1. Pb3STe2 (I4/mmm, #139), (100) surface plane, film thickness 8.9 Å: r2SCAN (remark: doubtful: it includes the strain energy of another functional's geometry) specific surface energy 0.18 J/m²